Simulation summary

1. diamond cubic Si [Fd-3m], Sn on Si's site next to interstitial Si, net spin 0 μB at charge +2 and 1 μB at charge +1: DD-r²SCAN (remark: one charge is never the lowest (negative U); such values missed their lab check) vertical emission energy for radiative capture of an electron by the defect in charge state +2 0.32 eV, vertical optical ionization energy, electron to the conduction band, initial charge state +1 0.81 eV, vertical emission energy for recombination of a valence band hole with the defect in charge state +1 0.33 eV, vertical hole photoionization energy of the defect in charge state +2 0.82 eV
2. amorphous InGaZnO₄ cooled from the melt at 3 K/ps, O atom (bonded to 2 In, 1 Ga and 1 Zn; 3.96 Å from the defect) at an O vacancy holding one H (charge +1; as H on metal; the missing O was bonded to 3 In and 1 Zn; nearest metals Zn at 2.0 Å, In at 2.0 Å, In at 2.7 Å, In at 3.1 Å and Ga at 3.3 Å): LAK on r²SCAN geometries (remark: such values missed their lab check; a learned potential made the glass) C_Q (e²qQ/h) of ¹⁷O 4.32 MHz
3. cubic Mo [Im-3m, cubic], sheared along [1-10] on (110), cell otherwise free to relax: RPBE (remark: the same calculation in r2SCAN missed its lab check) τ_ideal (true shear stress, first peak) 17.0 GPa
4. a-SiO₂ (4.1 OH/nm²), reaction O-[C3H9Si]* + MoO2Br2 → O-MoO2Br* + [C3H9Si]Br at a full inhibitor layer of (dimethylamino)trimethylsilane (bound by SiMe3(NMe2) + H* → SiC3H9* + C2H7N; 2.8 per nm²), less one molecule per cell,, 1.45 nm² supercell: HSE06-D3(BJ)//r²SCAN+rVV10 (remark: not checked against measurements; one patch of a glass that a learned potential made; the slab has a lower form) transition-state level, with the zero of energy at the separated reactants 1.06 eV, E_a from the adsorbed state 1.78 eV, reaction energy from the separated reactants to the adsorbed products -0.37 eV, reaction energy to the fully separated products, referenced to the separated reactants 0.32 eV
5. the gas-phase ion-pair formation e⁻ + SiH2F → SiH2⁺ + F⁻ + e⁻: ωB97M-V//ωB97X-D3(BJ) (remark: not checked against measurements) reaction threshold energy from thermochemistry at 0 K 10.96 eV
6. amorphous WO₃ with an OH density of 4.1 nm⁻², as a model of native W oxide, reaction O-H* + Hf(MeCp)2Me(OMe) → O-Hf(MeCp)2Me* + MeOH (Hf(MeCp)2Me(OMe) = methoxo(methyl)bis(methylcyclopentadienyl)hafnium), 1.46 nm² supercell, gas pressure 10 Pa: transition-state theory on r²SCAN+rVV10 (remark: not checked against measurements; an upper limit; one patch of a glass that a learned potential made) −k_B d ln k_des/d(1/T) of the gaseous product at 250 °C 0.49 eV, base-10 logarithm of the Arrhenius A factor for release of the gaseous product from the surface, in s⁻¹, at 250 °C 17.3, log10 k in s⁻¹ for the product desorption step at 250 °C 12.6
7. freestanding (011)-oriented HfO₂ thin film 8 cation layers thick, cut from the ferroelectric orthorhombic Pca2_1 phase, polar c axis, coverage of 1 H₂O per 37 Å² on each face: r²SCAN+rVV10 (remark: not checked against measurements) mean bond length of oxygen with 2 cation neighbours on the negatively polarised face 2.02 Å, average Bader charge of O bonded to 2 cations at the negative polar face -1.27 e, mean bond length of oxygen with 3 cation neighbours on the negatively polarised face 2.08 Å, average Bader charge of O bonded to 3 cations at the negative polar face -1.29 e, average M–OH bond length for OH attached to 1 metal center at the P− surface 1.95 Å, mean atoms-in-molecules (AIM) charge of OH linked to 1 cation on the negatively poled face -0.63 e
8. monoclinic ordered Hf₀.₅Zr₀.₅O₂ [Pc, monoclinic], Cu substituting for Hf (Cu_Hf), polar orthorhombic phase, Hf and Zr in alternate (001) planes, charge +2, spin 3/2, about C1 symmetry, nucleus: O with 1 Hf at 2.04 Å, 1 Zr at 2.15 Å and 1 O at 2.31 Å, 2.88 Å from the atom with the most spin: HSE06 (remark: a lower, rearranged state exists) principal component of A(¹⁷O) with the smallest absolute value 22.3 MHz, ¹⁷O A-tensor eigenvalue of intermediate magnitude 23.0 MHz, ¹⁷O A-tensor eigenvalue of largest magnitude -88.3 MHz, A_iso^core(¹⁷O) 31.8 MHz